## Fe₁.₅Pd₀.₅MnAl in I4mm, random-alloy phase
DFT-r2SCAN results
mean magnitude of ms(Fe) inside atomic spheres: 2.58 μ_B
mean magnitude of ms(Pd) inside atomic spheres: 0.06 μ_B
mean magnitude of ms(Mn) inside atomic spheres: 3.46 μ_B